- OH-terminated α-cristobalite SiO₂(101) bearing 4.9 single Si–OH groups per square nanometer, C atom (in C8H13HfO; bonded to H, 2 C and Hf; one of 4 alike) of the adsorbed product of the step O-H* + Hf(MeCp)2Me(OMe) → O-Hf(MeCp)Me(OMe)* + MeCpH, adsorbed at a surface density of 0.61 × 10¹⁴ per cm²: HSE06 ΔSCF on r2SCAN+rVV10 geometries (remark: its lab check passed, but had no case like this; the product may have lower forms) C 1s XPS peak position on a binding-energy scale zeroed at the adsorbate-free surface's vacuum level and calibrated with one measured line 290.16 eV
- Ru(0001)-(2×2) with 0.25 ML of O in hcp sites, C atom (bonded to 3 H and C) of intact adsorbed MeCHO, adsorbed at a surface density of 0.99 × 10¹⁴ per cm²: r2SCAN ΔSCF on r2SCAN+rVV10 geometries (remark: the hole is probably overscreened in this small cell) C 1s binding energy (referenced to the Fermi level, calibrated to one measured line) 285.62 eV
- amorphous HfO₂ with 6.7 OH groups/nm², C atom (bonded to 3 H and Si; one of 3 alike) of intact adsorbed SiMe3(NMe2), adsorbed at a surface density of 0.84 × 10¹⁴ per cm²: PBEsol ΔSCF on r2SCAN+rVV10 geometries (remark: its lab check passed, but had no case like this; one small patch, and a learned potential made the glass) C 1s XPS peak position on a binding-energy scale zeroed at the adsorbate-free surface's vacuum level and calibrated with one measured line 289.05 eV
- β-Si₃N₄ (0001) with surface densities of 6.0 nm⁻² for NH₂ and 6.0 nm⁻² for NH, C atom (in C4H13N2Si; bonded to 3 H and N; one of 4 alike) of the adsorbed product of the step N-H* + SiH(NMe2)3 → N-SiH(NMe2)2* + HNMe2, adsorbed at a surface density of 0.67 × 10¹⁴ per cm²: HSE06 ΔSCF on r2SCAN+rVV10 geometries (remark: its lab check passed, but had no case like this; the product may have lower forms) C 1s XPS peak position on a binding-energy scale zeroed at the adsorbate-free surface's vacuum level and calibrated with one measured line 290.24 eV
- (2×2) phase of fcc-site O on Ir(111) at 1/4 ML coverage, C atom (bonded to O and Co, and to O of the surface) of intact adsorbed CoCp(CO)2, adsorbed at a surface density of 0.98 × 10¹⁴ per cm²: PBEsol ΔSCF on r2SCAN+rVV10 geometries (remark: its lab check passed, but had no case like this; partly dissociated, with a bond stretched by over 18%; at best metastable, as a reacted form is lower; a bond of the surface opens) C 1s binding energy (referenced to the Fermi level, calibrated to one measured line) 286.34 eV
- α-Al₂O₃ (0001) (hydroxylated, bridging OH: 15.3 nm⁻²), C atom (in C2H5S; bonded to 2 H, C and S) of the adsorbed product of the step OH* + EtSH → SEt* + H2O, adsorbed at a surface density of 0.73 × 10¹⁴ per cm²: PBEsol ΔSCF on r2SCAN+rVV10 geometries (remark: its lab check passed, but had no case like this; the product may have lower forms) C 1s XPS peak position on a binding-energy scale zeroed at the adsorbate-free surface's vacuum level and calibrated with one measured line 289.22 eV
- Mo(110) surface with a 1/2 ML (2×1) oxygen overlayer in threefold sites, C atom (bonded to 2 H, C and Ga; one of 3 alike) of intact adsorbed GaEt3, adsorbed at a surface density of 0.89 × 10¹⁴ per cm²: r2SCAN ΔSCF on r2SCAN+rVV10 geometries (remark: its lab check passed, but had no case like this; at best metastable, as a reacted form is lower) C 1s binding energy (referenced to the Fermi level, calibrated to one measured line) 283.02 eV
- bare Si(100) p(2×2) surface with tilted dimers, C atom (bonded to H and 2 C, and to Si of the surface; one of 2 alike) of intact adsorbed benzotriazole, adsorbed at a surface density of 0.85 × 10¹⁴ per cm²: HSE06 ΔSCF on r2SCAN+rVV10 geometries (remark: its lab check passed, but had no case like this) C 1s XPS peak position on a binding-energy scale zeroed at the adsorbate-free surface's vacuum level and calibrated with one measured line 289.94 eV